Simulation summary

Formula; System; Method; Remark; (0/-2) charge transition level above the Si VBM [eV]
O vacancy with added 2 Cl near the interface of SiO2 on Si(001) (model 2); 0.8 Å on the silicon side of interface no. 1; DFT (r2SCAN); "one site in one model; one charge is only metastable; the passivant doesn't stay bonded at the defect; includes a wider rearrangement of the stack; the same calculation in HSE06 missed its lab check"; 1.49